We ran r2SCAN with the coupling to phonons on cubic Zr8N7 in Fm-3m, #225 (spin-orbit: if heavy) and found that its Sommerfeld coefficient γ in r2SCAN, with any correction for spin-orbit coupling is 24.01 mJ/(mol K²).

When tetragonal Mg3As2 in I41/acd, #142 (temperature: 300) is calculated with Boltzmann equation in PET-MAD, on a structure that the potential relaxed and DFT didn't, the share of the lattice thermal conductivity that is tunnelling between modes at 300 K by the Boltzmann equation in a learned potential is 13.74 %, the share of the heat-carrying phonons' scattering that is by four-phonon collisions at 300 K by the Boltzmann equation in a learned potential is 4.4 %, the free path beyond which half of the heat is carried at 300 K by the Boltzmann equation in a learned potential is 109.6 nm, the lattice thermal conductivity along a at 300 K by the Boltzmann equation in a learned potential is 3.19 W/(m K), the lattice thermal conductivity along b at 300 K by the Boltzmann equation in a learned potential is 3.19 W/(m K) and the lattice thermal conductivity along c at 300 K by the Boltzmann equation in a learned potential is 2.66 W/(m K).